Computed values

Formula & Case & Theory & Remark & Result \\
\hline
bare monoclinic HfO2(-111) & C atom (bonded to 3 H and C; 3.8 Å above the adsorbate-free surface's top heavy atom; one of 2 alike) of intact adsorbed SiH3(NiPr2), coverage 0.76 per nm² & r2SCAN on r2SCAN+rVV10 geometries & at best metastable, as a reacted form is lower & Bader charge on C in the ground state 0.03 e; Bader charge on core-ionised C, counting the hole's positive charge -1.10 e; change in adsorbate Bader electron population from the ground state to the core-hole state (overestimates electron transfer) 0.14 \\
Ru(0001), with a full layer of H in fcc hollows & C atom (in C12H33HfN4, which has no bond to the surface; bonded to 3 H and N; C-N 1.45 Å; one of 3 alike) of reacted Hf(NEtMe)4 (turned into C12H33HfN4 (with H from the slab, with no bond to the surface)), coverage 0.63 per nm² & r2SCAN on r2SCAN+rVV10 geometries & other products may be lower; the hole is probably overscreened in this small cell; a charge-transfer final state, so the main line may lie higher & Bader charge on core-ionised C, counting the hole's positive charge -0.82 e; change in adsorbate Bader electron population from the ground state to the core-hole state (overestimates electron transfer) 0.63 \\